Computed values

With rev-vdW-DF2, we obtain for Sc3Co6Cd2In (space group C2/m) (remark: doubtful: it includes the strain energy of another functional's geometry) an enthalpy of mixing ΔH_mix from the P4/mmm end members ScCo2In and ScCo2Cd of 14.38 meV atom⁻¹.